First-principles data

[LAK on r²SCAN geometries] amorphous In-Ga-Zn oxide (In:Ga:Zn = 1:3:6), O atom (bonded to 1 In, 1 Ga and 1 Zn; 2.75 Å from the defect) at an O vacancy holding two H (charge +2; as one H on metal and a hydroxyl; the missing O was bonded to 1 In, 1 Ga and 2 Zn; nearest metals Ga at 1.9 Å, Zn at 2.0 Å, Zn at 2.2 Å, In at 3.1 Å and Ga at 3.5 Å) (remark: such values missed their lab check; a learned potential made the glass): NQCC C_Q for ¹⁷O = 4.05 MHz
[HSE06 on r²SCAN geometries] amorphous phase of In-Ga-Zn-O with 4:1:1 cation stoichiometry, O atom (bonded to 4 In at 2.13 to 2.27 Å), defect-free, quenched sample 1 (remark: such values missed their lab check; a learned potential made the glass): NQCC C_Q for ¹⁷O = -2.18 MHz
[HSE06 on r²SCAN geometries] amorphous gallium zinc oxide with an atomic Ga:Zn ratio of 1:5, O atom (bonded to 1 Ga and 3 Zn; 2.89 Å from the defect) at an O vacancy (charge +2; the missing O was bonded to 1 Ga and 2 Zn; nearest metals Zn at 2.0 Å, Ga at 2.0 Å, Zn at 2.5 Å, Zn at 3.2 Å and Ga at 3.2 Å) (remark: such values missed their lab check; a learned potential made the glass): NQCC C_Q for ¹⁷O = -3.27 MHz
[LAK on r²SCAN geometries] amorphous In-Ga-Zn oxide (In:Ga:Zn = 2:1:1), O atom (bonded to 1 In, 1 Ga and 1 Zn; 3.63 Å from the defect) at an O vacancy (charge +2; the missing O was bonded to 1 In, 1 Ga and 1 Zn; nearest metals Ga at 2.1 Å, Zn at 2.1 Å, In at 2.3 Å, In at 3.7 Å and In at 3.8 Å) (remark: such values missed their lab check; a learned potential made the glass): NQCC C_Q for ¹⁷O = 3.73 MHz